PBEsol run on CsTlTe in P3m1 finished: bulk modulus = 15 GPa
SevenNet-l3i5 (machine-learned potential) run on Na2LiN9 in C2/m finished: bulk modulus = 30 GPa
PBEsol run on ScNi2Si in P63/mmc finished: bulk modulus = 152 GPa
MACE-MPA-0 (machine-learned potential) run on La2Pd2O3N in Fmmm finished: bulk modulus = 135 GPa
rVV10 run on Zn3Sb6SeS2 in Cm (remark: doubtful: it relaxed to a cell whose proportions differ from the given one's by over 8%) finished: bulk modulus = 33 GPa
PBEsol run on Pt7Te in Fm-3m finished: bulk modulus = 246 GPa
PET-MAD-S 1.6+D3(BJ) (machine-learned potential) run on HfTiGe2C4 in P3m1 finished: bulk modulus = 148 GPa
PET-MAD-S 1.6 (machine-learned potential) run on NaLiBF5 in C2/c finished: bulk modulus = 34 GPa
HSE06 run on RuPb2 in I4/mcm finished: bulk modulus = 104 GPa
PET-OMat-S (machine-learned potential) run on Ti2VAlN2 in Imm2 finished: bulk modulus = 165 GPa
PET-OMAD-S (machine-learned potential) run on Sr3S2Te in P-3m1 finished: bulk modulus = 45 GPa
r²SCAN run on Sc2Se3 in R-3c finished: bulk modulus = 72 GPa
PBEsol run on K4SiCN4 in C2/m finished: bulk modulus = 29 GPa
PBEsol run on CaSrGe in F-43m finished: bulk modulus = 33 GPa
AFQMC run on BeTe in F-43m finished: bulk modulus = 61 GPa; vs measured: bulk modulus = 66.8 GPa
SevenNet-l3i5 (machine-learned potential) run on InTaSe4 in P2/c finished: bulk modulus = 38 GPa